Simulation summary

| Formula | Symmetry | System | Functional | Remark | Result |
|---|---|---|---|---|---|
| non-crystalline In–Ga–Zn oxide with [In]:[Ga]:[Zn] = 1:3:6 | - | O atom (bonded to 1 Ga and 3 Zn; 3.22 Å from the defect) at an O vacancy (charge +2; the missing O was bonded to 1 Ga and 3 Zn; nearest metals Zn at 1.7 Å, Ga at 2.3 Å, Ga at 2.6 Å, Zn at 2.8 Å and Zn at 2.8 Å) | r2SCAN | such values missed their lab check; a learned potential made the glass; includes a lasting rearrangement of the glass; the sign means little, as η is near 1 | ¹⁷O C_Q 3.81 MHz; EFG asymmetry parameter η 0.92 |
| 4H-carborundum | - | O interstitial defect adjacent to Be replacing Si (O_i–Be_Si), 4H polytype, charge -2, on the Si site with 4 C at 1.89 to 1.90 Å, atom: C with 1 O at 1.43 Å and 3 Si at 1.82 to 1.86 Å, 1.4 Å from the defect | HSE06 ΔSCF on r2SCAN geometries | such values missed their lab check | C 1s core-level shift relative to the same site in the perfect crystal -0.37 eV; C 1s BE shift referenced to the mean over C sites in the pristine host -0.39 eV |
| Ge-O bond breaking by HF(aq) in a cluster model of germanium (GeH2(GeH3)-OH) | - | 3 further explicit waters, etchant at 1 mol/L, associative path | ωB97M-V/SMD//B3LYP-D4 | this method missed its lab check; no saddle was found, so a constrained structure stands in for it | Gibbs free energy change ΔG on going from the separated reactants to the second TS (Ge–O scission) at 25 °C 11.3 kJ mol⁻¹ |
| single Ta atom on unsupported pristine trigonal-prismatic (1H) monolayer MoS2 at 6% equibiaxial tensile strain | - | - | rev-vdW-DF2 on r2SCAN+rVV10 geometries | not checked against measurements; the top is a crossing of two electronic states | Eb for penetration through the sheet, from the most stable site 1.62 eV |
| reaction Pt(MeCp)(CH3)3* → Pt(cyclo[C(CH2)CHCHCHCH])(CH3)3* + H* on Pt(111) | - | - | RPBE//rev-vdW-DF2 | - | ETS relative to the gas-phase reactant 1.22 eV |
| reaction of TiH2Br2 with H2 to form TiH3Br and HBr in the gas phase | - | - | collision-limit rate theory on ωB97M-V//ωB97X-D3(BJ) | this method missed its lab check on rates; no saddle was found, and the real rate may be far lower | upper bound on log₁₀(k∞/k_coll) at 100 °C -25.9; upper bound on log₁₀(k∞/k_coll) at 200 °C -20.3; upper bound on log₁₀(k∞/k_coll) at 300 °C -16.7; upper bound on log₁₀(k∞/k_coll) at 400 °C -14.2 |
| Mo | Im-3m | ordered alloy with As on 1 of 16 Mo sites, neutral Mo15As cell of symmetry Pm-3m, in tension along [100], other stresses relaxed | r2SCAN | - | deformation energy ΔE at 1% strain in tension 1.5 meV atom⁻¹; deformation energy ΔE at 2.5% strain in tension 9.3 meV atom⁻¹; deformation energy ΔE at 5% strain in tension 35.0 meV atom⁻¹; deformation energy ΔE at 7.5% strain in tension 73.6 meV atom⁻¹; deformation energy ΔE at 10% strain in tension 121.8 meV atom⁻¹; deformation energy ΔE at 12.5% strain in tension 176.2 meV atom⁻¹ |
| amorphous In-Zn oxide (In:Zn = 2:1) | - | In atom (bonded to 5 O; 3.47 Å from the defect) at an O vacancy holding one H (charge +1; as H on metal; the missing O was bonded to 3 In; nearest metals In at 2.0 Å, In at 2.3 Å, In at 3.4 Å, In at 3.6 Å and In at 3.8 Å) | LAK on r2SCAN geometries | such values missed their lab check, which had only other elements; a learned potential made the glass | nuclear quadrupole interaction constant C_Q(¹¹⁵In) -203 MHz |
| non-crystalline In–Ga–Zn oxide with [In]:[Ga]:[Zn] = 1:3:2 | - | Zn atom (neighbours O at 1.97, 2.00 and 2.01 Å; nearest metal Ga at 2.65 Å; 1.93 Å from the defect) at an O vacancy with one H 4.2 Å away (charge 0; as H on metal; the missing O was bonded to 2 In and 1 Ga; the metals nearest to the vacant site are Ga at 1.9 Å, Zn at 1.9 Å, Zn at 2.3 Å, In at 3.1 Å and Ga at 3.8 Å) | r2SCAN | a learned potential made the glass; this form is never the stable one in HSE06 | s-orbital spin population in the atom's PAW sphere 0.051 electrons; p-projected spin density integrated over the atomic PAW sphere 0.042 electrons; d-orbital spin population in the atom's PAW sphere 0.005 electrons |
| restructured, hydroxylated tetragonal-phase SrTiO3(001) slab, SrO-terminated, with OH bridging pairs of Sr and lattice OH, with 3.3 HCl per square nanometre adsorbed | - | 1.21 nm² cell | r2SCAN+rVV10 | a rebuilt layer, which a real surface needn't reach; from a provisional projection | initial mean ICOHP of intact Sr–O backbonds, surface Sr later bonded to 1 added Cl -0.72 eV; ICOHP_avg,after of retained Sr–O back bonds for surface Sr coordinated by 1 added Cl -0.73 eV |
| TiN(111) slab capped by a complete layer of NH in place of the next N plane | - | intact adsorbed BF3, coverage 1.08 per nm² | r2SCAN on r2SCAN+rVV10 geometries | an idealized termination | work function after adsorption 4.37 eV |
| Ta(110) slab with a single Ir-for-Ta substitution at 4.6 Å depth | - | - | rev-vdW-DF2 | - | signed vertical distance of Ir above the clean slab's top atoms -4.62 Å; Δr(Ir) relative to the lattice site 0.04 Å; minimum Ir–Ta interatomic distance 2.81 Å; Bader effective charge of Ir -1.72 e; maximum host-atom displacement Δr_max 0.08 Å |